When gaseous MnCp(CO)(NCMe)⁺ (sextet, cation of: (acetonitrile)(carbonyl)(cyclopentadienyl)manganese) is calculated with ωB97X-D3(BJ) (remark: a ground state's spin is unsure), the Hirshfeld spin population on the carbonyl ligand is 0.07 and the Hirshfeld spin population on the acetonitrile ligand is 0.10.